First-principles data

LiAg4Fe3F14 (R-3m, no. 166) was studied in r²SCAN, where its density ρ equals 5.00 g/cm³, its energy above the lowest-energy combination of other phases equals 19 meV/atom and its cohesive energy Ec equals 3.93 eV atom⁻¹.
The (131) facet of ZrRh4Ir (Cmmm, no. 65) was studied in r²SCAN, where its surface energy per unit area equals 2.23 J m-2.
Within r²SCAN, LiPd6In2B (Fm-3m, no. 225) is found to have a density ρ of 9.63 g/cm³, an energy above the lowest-energy combination of other phases of 289 meV/atom, a cohesive energy Ec of 3.97 eV atom⁻¹ and a total DOS at the Fermi energy of 0.39 per eV per atom.
FeInIrS5 (P2/m, no. 10) was studied in r2SCAN+rVV10, where its atomic volume equals 19.3 Å³ per atom.